Simulation summary

Calculations on Pd_Al in 2H-aluminum nitride (q = -3, defect density 1×10²⁰ cm⁻³, without phonon-carrier scattering, orientational average) with HSE06 (partly with r2SCAN force constants) + T-matrix and Boltzmann transport (remark: the same calculation in r2SCAN missed its lab check on dopants that give free carriers; the defect's scattering is probably a little low; from a small supercell, whose images affect the defect strongly; rough, as an atom is too loosely held to be harmonic) yield a reduction of the lattice thermal conductivity at 300 K of 71 % and an added thermal resistivity at 300 K of 7.2 m K/kW.

With r2SCAN-D4//ωB97X-D3(BJ), we obtain for the gas-phase MoF5···SiH2I2 adduct formed prior to ligand exchange to MoF4I and SiH2FI (in the doublet electronic state) (remark: not checked against measurements) an enthalpy at 298 K relative to the separated reactants of -32.1 kJ/mol.

With r2SCAN+rVV10, we obtain for the band of the antisymmetric C-H stretch of CH3 bonded to N (the highest in wavenumber of 3 such; 2 modes per cell) at the reacting site after the step Hf(NMe2)4 → Hf(NMe2)3* + NMe2* on bare GaN(10-10) surface (supercell cross-section 1.0 nm²) (remark: the product may have lower forms) a harmonic wavenumber (intensity-weighted mean) of 3137 cm-1, an anharmonic wavenumber (Morse estimate) of 3004 cm-1 and a harmonic wavenumber with D in place of H of 2321 cm-1.

Calculations on a Ga atom (bonded to 5 O; 3.84 Å from the defect) at interstitial H (charge +1; as a hydroxyl; nearest metals Ga at 2.4 Å, Ga at 2.7 Å, Ga at 2.7 Å, Ga at 3.4 Å and In at 3.5 Å) in amorphous In-Ga-Zn oxide (In:Ga:Zn = 2:3:1) with HSE06 on r2SCAN geometries (remark: such values missed their lab check; a learned potential made the glass) yield a quadrupole coupling C_Q of ⁷¹Ga of -36.9 MHz.

Calculations on the reaction La(tfac)3* → La vacancy + La(tfac)3(g) (tfac = trifluoroacetylacetonate) at a top La atom (originally bonded to 8 Cl) on (10-10) LaCl3 (1.96 nm^2 surface supercell) with ωB97M-V//r2SCAN+rVV10 (remark: not checked against measurements) yield a desorption energy of the etch product of 4.63 eV.

Calculations on one impact of a neutral 25 eV Ar atom on initially bare monoclinic HfO2(-111), after adding 10.7 HF per nm² (normal incidence at 0 K, aimed 0.1 Å off the highest Hf, the path missing an F 1.5 Å above the top by 1.08 Å and a second F 0.9 Å above the top by 1.79 Å) with r2SCAN molecular dynamics (remark: not checked against measurements; the total energy wasn't well conserved; one trajectory, not a mean) yield a kinetic energy of the reflected Ar of 4.71 eV, a share of its energy that the reflected Ar keeps of 18.9 %, a kinetic energy of the HF ejected from the front of 0.51 eV and a rotational and vibrational kinetic energy of the HF ejected from the front (as it comes clear) of 0.06 eV.

Calculations on Y migration by the vacancy mechanism in Ta (space group Im-3m) (on Ta's site, paired with a vacancy of Ta) with PBEsol on r2SCAN geometries (remark: not checked against measurements; may not be converged with the cell's size) yield a solute-vacancy binding energy (positive if they attract) of 1.11 eV.

With r2SCAN+rVV10, we obtain for the band of the Hf-O stretch of OH bonded to Hf (mixed with the motion of the slab's own bonds; the highest in wavenumber of 3 such; one mode per cell) at the reacting site before the step Hf-O-H* + ZnEt2 → Hf-O-ZnEt* + C2H6 (earlier: HfCl4 binds at O-H and loses Cl as HCl, then H2O replaces the grafted group's Cl with OH, releasing HCl (three times)) on (101)-oriented alpha-cristobalite SiO2 with 4.9 Q3 Si-OH surface sites per nm² (supercell cross-section 1.6 nm²) (remark: such values missed their lab check in r2SCAN+rVV10; less sure, as it couples to atoms that were held) a harmonic wavenumber of 702 cm-1 and a harmonic wavenumber with D in place of H of 679 cm-1.

With r²SCAN, we obtain for an O atom (neighbours In at 2.19 Å (which has 6 O), In at 2.20 Å (5 O), In at 2.25 Å (6 O), In at 2.30 Å (6 O); 2.02 Å from the defect) at an O vacancy (charge +2; the missing O was bonded to 2 In and 2 Ga; nearest metals Ga at 2.3 Å, Ga at 2.3 Å, In at 2.4 Å, In at 2.4 Å and In at 3.6 Å) in amorphous In-Ga mixed oxide with a molar In-to-Ga ratio of 2:1 (remark: not checked against measurements; a learned potential made the glass; without the cell's charged background, about 0.2 eV higher per unit of positive charge; with the core hole its sign may differ) an initial-state O 1s binding-energy shift (relative to its element's mean in the defect-free film) of 0.29 eV and an initial-state O 1s binding-energy shift (relative to the same atom without the defect) of 0.85 eV.

With PBEsol, we obtain for the band of the antisymmetric Si-N stretch of NH2 bonded to two Si (one mode per cell) at the reacting site after the step N-H* + MoF6 → N-MoF5* + HF on β-Si3N4(0001) with surface densities of 6.0 nm⁻² for NH2 and 6.0 nm⁻² for NH (supercell cross-section 1.5 nm²) (remark: such values missed their lab check in r2SCAN+rVV10; other bonds also changed, which the equation doesn't show; the product may have lower forms; less sure, as it couples to atoms that were held) a harmonic wavenumber of 730 cm-1.

With PBE0-D3(BJ) on r2SCAN+rVV10 geometries, we obtain for the reaction La-O + HCl → La-Cl + H-O of one molecule with one La-O bond in amorphous phase of LaAlO3 (at one 2.5 Å bond chosen for a low-lying TS, where the attacked La has 6 O neighbors and the leaving O has 1 Al and 3 La, at 91°, 111° and 141° to the bond) (remark: the same calculation in r2SCAN+rVV10 missed its lab check on reaction energies; a learned potential made the glass; other bonds change too; the search is unsure in glasses with a metal; the molecule falls apart with no barrier) a reaction energy (from the free gas and the empty glass, negative if favourable) of -1.37 eV.

Calculations on ZnEt2 adsorbed on bare diamond(100), with symmetric dimers (2×1) (coverage 0.99 per nm², intact) with r2SCAN+rVV10 (remark: a lower magnetic state wasn't used; at best metastable, as a reacted form is lower in r2SCAN+rVV10) yield a shortest bond from adsorbate Zn to surface C of 2.01 Å, a largest change in Zn-C bond length on adsorption of 0.068 Å and a largest change in C-C bond length on adsorption of -0.020 Å.

With rev-vdW-DF2, we obtain for bilayer AlSe (GaSe-type, parallel) under interlayer sliding AbbA BccB → AbbA CaaC (stacking order: bottom → top, anions: uppercase) (remark: the same calculation in r2SCAN+rVV10 missed its lab check; sensitive to the choice of valence shells) a width of a shear domain wall (Frenkel-Kontorova model) of 4.36 nm.

With r2SCAN+rVV10, we obtain for antipolar orthorhombic (Pbca) ZrO2 with La on 12.5% of the cation sites and W on 6.25% of the cation sites (stress-free, one quasi-random Zr26La4W2O64 cell) a volume per cation site of 35.06 Å³.

With r2SCAN+rVV10, we obtain for a Cl atom (bonded to Al, and to Zr of the surface; accepting an H bond from O) of intact adsorbed AlCl3 on hydroxyl-covered monoclinic ZrO2(-111) with a bridging OH density of 4.5 × 10¹⁴ cm⁻² (adsorbate coverage of 0.75 per nm²) (remark: a bond of the surface opens) a bond length Cl-Al of 2.28 Å, a bond length Cl-Zr (to the surface) of 2.71 Å, a hydrogen-bond length from H to its acceptor (accepted from O) of 2.39 Å and a height above the adsorbate-free surface's top heavy atom of 0.9 Å.

With r2SCAN+rVV10//rev-vdW-DF2, we obtain for Ir(Me-amd)(CO)2 adsorbed on Ir(111) precovered with 5.0 C2H5 per nm² (1.61 nm² cell, Me-amd: N,N'-dimethylacetamidinate) (remark: the same calculation in rev-vdW-DF2 missed its lab check on clean surfaces) an adsorption energy (negative if bound) of -1.97 eV and a change in adsorption energy from the clean surface (positive if weaker) of 1.99 eV.